DFT results

Task: estimate the HSE06 result for a neutral phosphorus vacancy in Ac2PH2Br (space group P-3m1) (24-atom simulation cell).
Answer: calculated widest gap near the Fermi level 1.180 eV and calculated gap between filled and empty levels 0.000 eV

Q: What does HSE06 give for a neutral aluminum vacancy (site 1 of 3) in In4GaAl3P8 (space group Pm) (32-atom simulation cell) (remark: doubtful)?
A: The calculated widest gap near the Fermi level is 0.765 eV, the net spin moment of the cell is 0.500 μB and the largest spin moment on one atom is 0.378 μB.

Task: estimate the HSE06 result for a neutral oxygen vacancy (site 3 of 5) in Ni2VPO7 (space group Cm) (33-atom simulation cell).
Answer: calculated widest gap near the Fermi level 2.332 eV, calculated gap between filled and empty levels 2.332 eV, net spin moment of the cell 12 μB and largest spin moment on one atom 1.767 μB

Task: estimate the DD-PBE0 result for tantalum incorporated on the tin sublattice in CaLa2SnO6 (space group R-3) (on 1 of 4 sublattice sites).
Answer: calculated widest gap near the Fermi level 3.988 eV, calculated gap between filled and empty levels 2.257 eV, net spin moment of the cell 1 μB and largest spin moment on one atom 0.554 μB

Task: estimate the HSE06 result for a neutral magnesium interstitial in Mg2Cd2Zn3S7 (space group P1) (28-atom simulation cell).
Answer: calculated widest gap near the Fermi level 1.938 eV and calculated gap between filled and empty levels 1.938 eV

Task: estimate the r2SCAN+rVV10 result for a nanosheet of InGaSSe.
Answer: calculated widest gap near the Fermi level 1.779 eV and calculated gap between filled and empty levels 1.779 eV

Task: estimate the HISS result for Cd substituting for Ca in CaSc2O4 (space group Cmcm) (1 in 6).
Answer: calculated widest gap near the Fermi level 5.441 eV and calculated gap between filled and empty levels 5.441 eV

Task: estimate the r2SCAN+D3(BJ) result for Ga4P3Sb (space group P1).
Answer: calculated widest gap near the Fermi level 0.736 eV and calculated gap between filled and empty levels 0.736 eV

Q: What does r2SCAN+D3(BJ) give for Ga4Al11SiP4Sb12 (space group Cm)?
A: The calculated widest gap near the Fermi level is 0.651 eV and the calculated gap between filled and empty levels is 0.000 eV.

Task: estimate the HSE06 result for a neutral selenium vacancy in MgZn5S5Se (space group P3m1) (48-atom simulation cell).
Answer: calculated widest gap near the Fermi level 1.800 eV and calculated gap between filled and empty levels 1.800 eV

Q: What does HSE06 give for N substituting for S (3-fold site) in CoS2Cl2 (space group C2/m) (1 in 12)?
A: The calculated widest gap near the Fermi level is 0.853 eV, the calculated gap between filled and empty levels is 0.367 eV, the net spin moment of the cell is 1 μB and the largest spin moment on one atom is 0.433 μB.

When undoped MgSe (zinc blende, F-43m) is measured, the band gap is 4.05 eV (300 K).
Task: estimate the HSE06 result for Hf substituting for Mg in zinc-blende MgSe (space group F-43m) (1 in 27) (remark: doubtful).
Answer: calculated widest gap near the Fermi level 3.422 eV

Task: estimate the CAM-B3LYP result for a neutral potassium interstitial in KAgRuCl6 (space group P312) (27-atom simulation cell) (remark: doubtful: the cells may be in different spin or electronic states, so their differences needn't come from the stated change).
Answer: calculated widest gap near the Fermi level 1.672 eV

Q: What does HSE06 give for sulfur incorporated on the oxygen sublattice (3-fold site) in LuBiO4 (space group C2/c) (on 1 of 16 sublattice sites)?
A: The calculated widest gap near the Fermi level is 2.735 eV and the calculated gap between filled and empty levels is 1.663 eV.

Q: What does HSEsol give for bromine incorporated on the iodine sublattice (site 2 of 2) in a sheet of Bi2STeI2 (on 1 of 12 sublattice sites)?
A: The calculated widest gap near the Fermi level is 1.934 eV and the calculated gap between filled and empty levels is 1.934 eV.

Q: What does HSE06 give for arsenic incorporated on the sulfur sublattice (next to 2 La, 3 Tl and 1 Y) in LaYTl2S4 (space group P2/m) (on 1 of 16 sublattice sites) (remark: doubtful: the moment doesn't fit the electron count, so bands are partly filled on this k-mesh)?
A: The calculated widest gap near the Fermi level is 1.648 eV, the calculated gap between filled and empty levels is 0.000 eV, the net spin moment of the cell is 0.751 μB and the largest spin moment on one atom is 0.326 μB.

Task: estimate the HSE06 result for SrCd12C13N26 (space group R-3).
Answer: calculated widest gap near the Fermi level 3.691 eV and calculated gap between filled and empty levels 3.691 eV

When In0.25Ga0.75As (alloy, F-43m) is measured, the band gap is 1.18 eV (film, strained on GaAs, optical measurement).
Task: estimate the r2SCAN result for Ge substituting for As (site 3 of 4) in InGa3As4 (space group Pm) (1 in 16).
Answer: calculated widest gap near the Fermi level 0.370 eV and calculated gap between filled and empty levels 0.000 eV

Task: estimate the HSE06 result for a neutral lithium interstitial defect in Ba2SrB2O6 (space group C2/m) (33-atom simulation cell).
Answer: calculated widest gap near the Fermi level 4.067 eV, calculated gap between filled and empty levels 0.649 eV, net spin moment of the cell 1 μB and largest spin moment on one atom 0.062 μB

In experiments on undoped ZnTiO3 (R-3), the band gap is 3.1 eV.
Task: estimate the PBEsol result for vanadium incorporated on the zinc sublattice in hexagonal ZnTiO3 (x_V = 12.5%).
Answer: calculated widest gap near the Fermi level 2.449 eV and calculated gap between filled and empty levels 0.343 eV

Task: estimate the r2SCAN+D3(BJ)+SOC result for a neutral indium antisite on the gallium site (5-fold site) in Sc3In3Ga2N8 (space group Cm) (48-atom simulation cell).
Answer: calculated widest gap near the Fermi level 1.686 eV and calculated gap between filled and empty levels 1.686 eV

Q: What does HSE06 give for Cd2GeSe4 (space group I-4)?
A: The calculated widest gap near the Fermi level is 1.910 eV and the calculated gap between filled and empty levels is 1.910 eV.

Q: What does PBE0 give for a neutral selenium interstitial in Ga6Se5S (space group P3m1) (36-atom simulation cell)?
A: The calculated widest gap near the Fermi level is 2.516 eV and the calculated gap between filled and empty levels is 2.516 eV.

Q: What does HSE06 give for Ag2CrGaO4 (space group C2/m)?
A: The calculated widest gap near the Fermi level is 2.454 eV, the calculated gap between filled and empty levels is 2.454 eV and the largest spin moment on one atom is 2.608 μB.